Computed values

- reaction Al(CH3)3* → Al(CH3)2* + CH3* on Al/Ni-terminated NiAl(110) precovered with 3.0 (EtCp) per nm², periodic surface cell of 1.64 square nanometres: r²SCAN+rVV10//rev-vdW-DF2 (remark: the same calculation in rev-vdW-DF2 missed its lab check on clean surfaces' barriers; the saddle has no imaginary mode on a rigid slab; the layer rearranges into a higher form than its reference, and a lower one may exist; any barrier to entering the layer is left out) transition-state energy referenced to the vapor-phase reactant 0.22 eV
- rutile SnO2 (space group P42/mnm), Pd migration by the interstitial mechanism, path: the lowest for long-range travel along one line, charge +2: DFT (PBEsol) (remark: not checked against measurements) activation energy for migration 0.87 eV, migration volume (positive if pressure raises the barrier) -0.4 Å3, biaxial strain sensitivity of the activation energy for migration, (001) plane, tension positive -19 meV/%, dE_m/dε (uniaxial stress ∥ [100], tensile ε > 0) -4 meV/%
- AlN (space group P63mc), recoiling Al atom, wurtzite structure, bonded to 4 N, 192-atom cell at 0 K, kicked about 3° off [0001], 3° from pointing at a bonded neighbour, on a line that passes 0.1 Å from the N atom 1.9 Å ahead, one trajectory after a recoil of 106 eV: PBEsol on r²SCAN geometries (remark: not checked against measurements) stored energy of the relaxed damage 17.26 eV
- α-cristobalite SiO2(101) surface with 4.9 single silanol groups/nm², reaction O-La(C5H5)2* + H2O → O-La(C5H5)(OH)* + CpH (co-reactant's ligand exchange; following O-H* + LaCp3 → O-La(C5H5)2* + CpH; the grafted La is bonded to two O and two OH of the surface), computational cell spanning 1.63 nm^2: r²SCAN+rVV10 TS bond length of the new H-C bond 1.31 angstrom, TS bond length of the new La-O bond 2.32 angstrom, saddle-point distance R(O···H) of the bond broken in the reaction 1.35 angstrom, La-C distance at the transition state (a bond that the reaction breaks, shortest of 5) 3.22 Å, La-C distance at the transition state (a bond that the reaction breaks, longest of 5) 4.07 Å, lower bound for the imaginary frequency ν‡ at the saddle point 832 cm-1
- Ni2Si (space group Pnma), Co2Si-type structure, axes b < a < c, in tension along [001], other stresses relaxed: DFT (PBEsol) σ_true at 1% tensile strain 2.33 GPa, σ_true at 2.5% tensile strain 5.36 GPa, σ_true at 5% tensile strain 9.20 GPa, σ_true at 7.5% tensile strain 11.7 GPa, σ_true at 10% tensile strain 13.1 GPa, σ_true at 12.5% tensile strain 13.9 GPa
- an O vacancy near the interface of amorphous La2O3 on amorphous SiO2, 3.3 Å into the amorphous SiO2 from interface 1, at a site bonded to 2 Si: TASK (remark: one site in one model; a metastable level in HSE06; the same calculation in HSE06 missed its lab check) (+2/+1) charge transition level above the VBM of amorphous La2O3 0.45 eV, (0/-1) charge transition level above the VBM of amorphous La2O3 3.60 eV
- adsorbate-free Cu(100) surface, ordered monolayer of the alcohol C4H10O (R-OH → RO* + ½ H2, R = butyl), 3.94 molecules/nm², 1 per cell: rev-vdW-DF2 (remark: this kind of calculation missed its lab check; such tilts were far too large) angle between the chain axis and the surface normal 57 °
- beta-Si3N4 (space group P63/m, no. 176), C_N–H_i pair, on N bonded to 3 Si at 1.74 Å on average, magnetization 1 μB per cell at charge -1 and 0 μB per cell at charge -2, not the lowest-energy form at charge -2: r2SCAN meta-GGA (remark: one charge is never the lowest (negative U); the pair isn't bound at some charges; such barriers missed their lab check, and real ones can be far lower) ΔEb for electron capture, q = -1 (classical, from potential energy curves along the configuration coordinate) 0.33 eV
- hydroxylated monoclinic HfO2(-111), with 2.3 terminal OH and 2.3 bridging OH per nm², Ta atom (in C12H29N3Ta; bonded to 3 N, and to 2 O of the surface) of the adsorbed product of the step O-H* + Ta(NtBu)(NEt2)3 → O-Ta(NtBu)(NEt2)2* + HNEt2, coverage 0.76 per nm²: PBEsol ΔSCF on r²SCAN+rVV10 geometries (remark: its lab check passed, but had no case like this; its calibration, in a metal, may not carry over; the product may have lower forms; less sure for a transition metal in a compound) EB(Ta 4f7/2) (adsorbate-free surface E_vac = 0, calibrated to one experimental line) 29.56 eV
- gaseous BH3(CO), name: carbonyltrihydridoboron: G0W0@ωB97X-D3(BJ)//ωB97X-D3(BJ) (remark: not checked against measurements) binding energy of occupied level 5 counted down from the HOMO, degenerate levels counted once 21.5 eV, binding energy of occupied level 6 counted down from the HOMO, degenerate levels counted once 36.8 eV
- initially bare Au(100), after adsorbing 3.0 F per nm², reaction F(g) → F(surface), 1.34 nm² cell: RPBE//r²SCAN+rVV10 (remark: r2SCAN+rVV10 missed its lab check) coverage-averaged reaction energy, 0 → this coverage -2.66 eV
- bare θ-TaN(0001), ending in Ta, C atom (in C4H12NSi; bonded to 3 H and Si, and to Ta of the surface) of reacted SiMe3(NMe2) (split into C4H12NSi (on Ta), CH2 (on Ta) and H (on Ta)), adsorbed at a surface density of 1.12 × 10¹⁴ per cm²: RPBE ΔSCF on r²SCAN+rVV10 geometries (remark: not checked against measurements; the surface is metastable, as it has a lower form; other products may be lower) core-level C 1s binding-energy shift (relative to C bonded to 3 H and Si in gaseous SiMe3(NMe2), after adding the adsorbate-free surface's work function) -0.81 eV